When AlCd2 [I4/mmm] is calculated with PBEsol (remark: doubtful), the mean distance to the nearest neighbour is 2.716 Å and the lattice constant c is 8.180 Å.
We ran PBE on Hf3WSi2 [C2] (using the Ta3WSi2 cell parameters) and found that its mean distance to the nearest neighbour is 2.576 Å and its mean distance from the Hf site to its 15 nearest neighbours is 3.013 Å.
When NaAsNBr [R3m] (on the lattice of NaAsNCl) is calculated with r2SCAN, the mean distance to the nearest neighbour is 2.369 Å and the mean distance from the Br site to its 6 nearest neighbours is 2.840 Å.
When Ca3In2P4 [Pnnm] (using the Ca3In2As4 cell parameters) is calculated with PBEsol, the mean distance to the nearest neighbour is 2.721 Å and the mean distance from the P site to its first shell of neighbours is 2.930 Å.
When a sheet of WSSe (on the lattice of PtSSe) is calculated with PBEsol, the mean distance to the nearest neighbour is 2.505 Å, the height between the outermost atoms is 2.844 Å and the mean distance from the W site to its 6 nearest neighbours is 2.529 Å.
We ran PBE on a 2D form of vanadium disulfide (using the SnS2 cell parameters) and found that its mean distance to the nearest neighbour is 2.461 Å, its height between the outermost atoms is 2.454 Å and its mean distance from the V site to its 6 nearest neighbours is 2.461 Å.
We ran PBE on PtNi3Pb2Si2 [Pm] (using the PtNi3Ge2Si2 cell parameters) and found that its mean distance to the nearest neighbour is 2.312 Å and its mean distance from the Pb site to its 8 nearest neighbours is 2.671 Å.
When Sn2PbSi2 [R3m] (using the Sn2GeSi2 cell parameters) is calculated with PBEsol, the mean distance to the nearest neighbour is 2.516 Å and the mean distance from the Pb site to its 4 nearest neighbours is 2.651 Å.
We ran PBEsol on tin arsenide [R3m] (using the BiAs cell parameters) and found that its mean distance to the nearest neighbour is 2.829 Å and its mean distance from the Sn site to its 3 nearest neighbours is 2.829 Å.
We ran PBE+D3(BJ) on HfNbSn2Se8 [Cm] (using the HfNbSn2S8 cell parameters) and found that its mean distance to the nearest neighbour is 2.613 Å and its mean distance from the Se site to its 3 nearest neighbours is 2.648 Å.
We ran PBE on In2AlGaO6 [R3] (+2.4% biaxial strain in the (0001) plane, other dimensions held) and found that its mean distance to the nearest neighbour is 2.031 Å, its shortest distance from In to its first shell of neighbours is 2.141 Å and its longest distance from In to its first shell of neighbours is 2.346 Å.
When GeSi3O8 [C2] (+2.4% biaxial strain in the (001) plane, other dimensions held) is calculated with r2SCAN, the mean distance to the nearest neighbour is 1.625 Å, the shortest distance from O to its first shell of neighbours is 1.611 Å and the longest distance from O to its first shell of neighbours is 1.740 Å.
When SnTiO3 [Amm2] (on the lattice of GeTiO3) is calculated with r2SCAN, the mean distance to the nearest neighbour is 1.918 Å.
When Cu3CTe [Amm2] (using the Cu3CSe cell parameters) is calculated with PBE, the mean distance to the nearest neighbour is 2.143 Å and the mean distance from the Te site to its 5 nearest neighbours is 2.772 Å.
We ran PBE on Si2C3 [I-4m2] (+3.6% [110]/[001] shear strain) and found that its mean distance to the nearest neighbour is 1.800 Å, its shortest distance from C to its first shell of neighbours is 1.677 Å and its longest distance from C to its first shell of neighbours is 1.883 Å.
We ran r2SCAN on ordered Hf1.5Ti0.5NbN3 [C2/m] (uniaxially strained by +3% along [001], zero transverse strain) and found that its mean distance to the nearest neighbour is 2.195 Å, its shortest distance from Hf to its first shell of neighbours is 2.170 Å and its longest distance from Hf to its first shell of neighbours is 2.269 Å.
We ran PBEsol on TiNbCu3 [I4mm] (+0.75% [110]/[001] shear strain) and found that its mean distance to the nearest neighbour is 2.545 Å, its shortest distance from Cu to its first shell of neighbours is 2.485 Å and its longest distance from Cu to its first shell of neighbours is 3.233 Å.
When ordered SnSe0.4Te0.6 [R-3m] (using the Ge5Se2Te3 cell parameters) is calculated with r2SCAN, the mean distance to the nearest neighbour is 2.902 Å and the mean distance from the Sn site to its 6 nearest neighbours is 2.916 Å.
When Ru5Co3Al8 [Pmmm] (+2.25% [010]/[001] shear strain) is calculated with PBEsol, the mean distance to the nearest neighbour is 2.501 Å, the shortest distance from Ru to its first shell of neighbours is 2.525 Å and the longest distance from Ru to its first shell of neighbours is 2.961 Å.
We ran PBE on TiPtSi2 [Pmn21] ((100) biaxial strain, ε∥ = -3%, ε⊥ = 0) and found that its mean distance to the nearest neighbour is 2.507 Å, its shortest distance from Ti to its first shell of neighbours is 2.540 Å and its longest distance from Ti to its first shell of neighbours is 3.039 Å.
We ran PBE on a 2D form of VReSe2S2 (+1% in-plane uniaxial strain perpendicular to the shortest lattice vector, other dimensions fixed) and found that its mean distance to the nearest neighbour is 2.404 Å, its height between the outermost atoms is 3.364 Å, its shortest distance from S to its first shell of neighbours is 2.350 Å and its longest distance from S to its first shell of neighbours is 2.383 Å.
When tin monosulfide [Fm-3m] (using the GeS cell parameters) is calculated with r2SCAN, the mean distance to the nearest neighbour is 2.695 Å and the mean distance from the Sn site to its 6 nearest neighbours is 2.695 Å.
We ran PBEsol on ordered Ba0.5Ca0.5TiO3 [P4/mmm] (+4.5% [110]/[001] shear strain) and found that its mean distance to the nearest neighbour is 2.076 Å, its shortest distance from O to its first shell of neighbours is 1.895 Å and its longest distance from O to its first shell of neighbours is 2.017 Å.
When CdSO4 [Cmcm] (on the lattice of CaSO4) is calculated with PBEsol, the mean distance to the nearest neighbour is 1.631 Å and the mean distance from the Cd site to its 8 nearest neighbours is 2.445 Å.